Calculated properties

formula & case & theory & remark & relative energy with respect to the ferroelectric Pca2_1 film [meV per formula unit] \\
\hline
cerium-doped HfO₂ in the polar Pca2_1 phase, Ce on 6.25% of cation sites & coherent with the (001) plane of the polar phase at -1% biaxial strain, in its own most stable orientation, one SQS supercell (Hf₃₀Ce₂O₆₄) & HSE06 on r2SCAN+rVV10 geometries & not checked against measurements & 0.0 \\
orthorhombic antipolar ZrO₂ (space group No. 61, Pbca) containing barium on 3.12% of its cation sites and charge-balancing oxygen vacancies on 1.56% of its O sites & coherent with the (111) plane of the polar phase at +1% biaxial strain, in its own most stable orientation, one SQS supercell (Zr₃₁BaO₆₃) & r2SCAN & not checked against measurements & -4.4 \\
polar orthorhombic HfO₂ (space group Pca2₁) & -3% biaxial strain relative to the polar phase's (101) plane, lowest-energy orientation for this phase & r2SCAN+rVV10 & not checked against measurements & 0.0 \\
antipolar orthorhombic (Pbca) ZrO2 with Sc on 6.25% of the cation sites and compensating vacancies on 1.56% of the O sites & clamped to the polar phase's (001) plane at -2% biaxial strain, in its own lowest orientation, one quasi-random Zr30Sc2O63 cell & PBEsol & not checked against measurements & -37.6 \\
Hf₀.₅Zr₀.₅O₂ in the antipolar orthorhombic phase, space group Pbca (No. 61) & coherent with the (111) plane of the polar phase at 0% biaxial strain, in its own most stable orientation, one SQS supercell (Hf₁₆Zr₁₆O₆₄) & PBEsol & not checked against measurements & -13.4 \\
Gd-doped tetragonal (P42/nmc) Hf₀.₅Zr₀.₅O₂ with Gd on 6.25% of cation sites and compensating vacancies on 1.56% of O sites & coherent with the (001) plane of the polar phase at -3% biaxial strain, in its own most stable orientation, one SQS supercell (Hf₁₅Zr₁₅Gd₂O₆₃) & r2SCAN+rVV10 & this method missed its lab check & -13.1 \\
Ce-doped t-ZrO₂ (P42/nmc, 6.25% Ce on cation sites) & coherent with the (111) plane of the polar phase at -2% biaxial strain, in its own most stable orientation, one SQS supercell (Zr₃₀Ce₂O₆₄) & LDA & the same calculation in r2SCAN+rVV10 missed its lab check & -21.5 \\
orthorhombic antipolar Hf₀.₅Zr₀.₅O₂ (space group No. 61, Pbca) containing lanthanum on 6.25% of its cation sites and charge-balancing oxygen vacancies on 1.56% of its O sites & coherent with the (001) plane of the polar phase at +3% biaxial strain, in its own most stable orientation, one SQS supercell (Hf₁₅Zr₁₅La₂O₆₃) & PBEsol & not checked against measurements & -19.5 \\
titanium-doped Hf₀.₅Zr₀.₅O₂, monoclinic P21/c polymorph, 6.25% cation-site doping & coherent with the (111) plane of the polar phase at -2% biaxial strain, in its own most stable orientation, one SQS supercell (Hf₁₅Zr₁₅Ti₂O₆₄) & r2SCAN+rVV10 & not checked against measurements; the monoclinic phase is strongly distorted & -2.4 \\